Calculated properties

| compound | space group | system | theory | result |
|---|---|---|---|---|
| MoTe2F | R-3m | on the lattice of CrTe2F | DFT-PBEsol | total magnetic moment per atom 0.23 μB per atom |
| YWO4 | I41/a | at 3 GPa | rMS-RPBEl | density of states N(E) averaged over approximately EF ± 0.4 eV 0.556 states/eV per atom |
| Cu9In2Ge | P4/mmm, tetragonal | -1% biaxial strain in the (110) plane | DFT-PBEsol | density of states N(E) averaged over approximately EF ± 0.4 eV 0.303 states/eV per atom; strain energy 2.179 meV/atom; mean biaxial stress (tension positive) -2.430 GPa |
| WIrCu4 | F-43m, cubic | - | mBEEF | volume per atom 12.0 A^3/atom |
| Ni3Ag | Pmm2 | - | DFT (LDA) | total magnetic moment per atom 0.36 μB per atom |
| Cs2La2SSe3 | P3m1 | - | B3LYP | calculated band gap Eg 3.50 eV |
| In2Al2P3Sb | Cm | - | GAM | electron effective mass 0.15 mₑ |
| SrRuCuZn | R3m, rhombohedral | - | PBEsol+DMFT | largest long-lived d-shell local moment in the paramagnetic state 0.130 μ_B; largest instantaneous d-electron local moment 1.327 μ_B; m*/m_band 1.200 |
| Na2H4InO4I | P4/nmm | - | DFT (r2SCAN) | electron effective mass 0.40 mₑ |
| Tm3PbSi | Pm-3m, cubic | - | DFT-PBEsol | total magnetic moment per atom 0.89 μB per atom |
| MgCl2 | - | ultrathin sheet, -0.5% biaxial strain in its plane | hybrid DFT (HSE06) | lowest optical phonon frequency at Γ (imaginary shown as negative) 156.3 cm⁻¹ |
| SiBr3 | R-3 | - | vdW-DF2 | single-crystal elastic constant C13 4.33 GPa; single-crystal elastic constant C33 23.24 GPa; single-crystal elastic constant C44 2.63 GPa; ν_VRH 0.301 |